Relaxed structures from a DFT study of the aqueous cleavage of the Si-Ge bond of SiH2(GeH3)-GeH3 (a cluster model of SiGe) by OH⁻; 6 further explicit waters

They can include metastable forms and fragments. Learned potentials proposed many of the starting structures.

The reactants' complex (2 Ge, 21 H, 7 O and 1 Si atoms, charge -1, singlet), relaxed in B3LYP-D4 in a continuum of water:
31
pbc="F F F"
Ge 2.665 -1.462 0.367
Si 3.192 -1.02 -1.922
Ge 1.239 -0.842 -3.289
O 0.475 2.052 -0.198
O -1.193 -1.559 -0.209
O -1.725 0.867 -0.882
O -3.655 1.392 0.743
O -0.682 -1.299 2.431
O -0.188 2.895 2.374
O -2.147 0.999 3.013
H 1.804 -2.734 0.487
H 1.885 -0.291 1
H 3.953 -1.671 1.193
H 4.042 -2.13 -2.434
H 3.986 0.235 -2.018
H 1.615 -0.894 -4.786
H 0.496 0.48 -3.023
H 0.273 -2.009 -2.998
H 1.116 1.337 -0.07
H -1.392 -0.605 -0.533
H -0.419 -1.847 -0.715
H -1.928 0.964 -1.823
H -0.381 1.584 -0.502
H -2.929 1.183 0.049
H -4.331 0.71 0.622
H 0.254 -1.057 2.507
H -0.827 -1.417 1.453
H 0.066 2.614 1.463
H -0.88 2.246 2.64
H -2.737 1.111 2.227
H -1.646 0.169 2.833

The products' complex (2 Ge, 21 H, 7 O and 1 Si atoms, charge -1, singlet), relaxed in B3LYP-D4 in a continuum of water:
31
pbc="F F F"
Ge 2.954 -1.478 -1.373
Si 0.883 -0.587 -2.201
Ge 1.54 3.14 -0.137
O -1.931 1.597 -0.807
O -1.786 1.135 1.941
O -0.458 -2.415 2.792
O 0.622 -0.212 1.461
O -0.195 -0.372 -1.017
O -2.948 -1.423 1.865
O -2.182 -2.078 -0.711
H 2.758 -2.851 -0.683
H 3.633 -0.561 -0.329
H 3.991 -1.701 -2.503
H 0.398 -1.544 -3.246
H 1.206 0.677 -2.933
H 0.643 3.232 -1.384
H 2.485 4.355 -0.104
H 2.37 1.848 -0.194
H -1.472 2.42 -1.031
H -0.882 0.749 1.923
H -1.923 1.404 1.002
H 0.066 -1.698 2.373
H -1.38 -2.172 2.552
H 0.664 3.14 1.126
H 0.356 -0.276 0.488
H -1.246 0.875 -0.95
H 1.474 0.248 1.469
H -2.633 -0.492 1.934
H -2.753 -1.667 0.928
H -2.834 -1.854 -1.392
H -1.42 -1.438 -0.859

An intermediate (2 Ge, 21 H, 7 O and 1 Si atoms, charge -1, singlet), relaxed in B3LYP-D4 in a continuum of water:
31
pbc="F F F"
Ge 0.223 -0.171 -4.39
Si 0.169 -1.757 -2.601
Ge -1.479 1.865 -0.962
O 1.486 2.224 1.265
O -0.98 -2.029 1.293
O 2.273 -0.302 0.47
O 0.067 -1 -1.118
O 0.236 0.993 3.433
O 1.243 -1.544 2.767
O -2.184 0.254 2.327
H 1.248 0.947 -4.107
H 0.632 -0.873 -5.705
H -1.154 0.485 -4.615
H -0.975 -2.691 -2.785
H 1.416 -2.562 -2.575
H -0.591 3.093 -0.436
H -2.596 2.036 0.178
H -2.265 2.726 -2.05
H 0.79 2.507 0.643
H -1.486 -1.246 1.619
H -0.638 -1.748 0.417
H 1.55 -0.569 -0.14
H 2.065 -0.785 1.3
H -0.443 -0.117 -1.1
H -1.351 0.593 2.743
H 0.662 1.512 2.711
H 0.646 0.104 3.353
H 0.431 -1.855 2.283
H 1.556 -2.297 3.29
H 1.798 1.352 0.913
H -2.349 0.858 1.579

An intermediate (2 Ge, 21 H, 7 O and 1 Si atoms, charge -1, singlet), relaxed in B3LYP-D4 in a continuum of water:
31
pbc="F F F"
Ge 2.708 -2.766 -2.794
Si 1.305 -0.681 -1.197
Ge -0.251 -2.461 -0.899
O 0.568 0.627 -0.323
O -0.424 3.052 2.188
O -2.11 -0.615 2.537
O -2.844 1.814 1.492
O 0.413 0.377 2.411
O 0.606 3.339 -0.41
O -2.058 0.994 -1.045
H 3.412 -4.027 -2.11
H 2.17 -3.551 -4.078
H 4.029 -2.194 -3.489
H 1.336 -0.028 -2.523
H 2.6 -0.81 -0.486
H -1.467 -2.08 0
H 0.398 -3.699 -0.239
H -0.853 -2.927 -2.245
H 0.542 0.508 0.658
H -0.052 3.268 1.302
H -0.023 2.182 2.399
H -2.466 0.239 2.178
H -2.149 -1.232 1.788
H -2.656 1.569 0.555
H -2.048 2.33 1.762
H 1.079 -0.114 2.914
H -0.451 -0.089 2.553
H 1.516 3.669 -0.439
H 0.685 2.353 -0.478
H -2.404 0.099 -1.186
H -1.11 0.854 -0.796
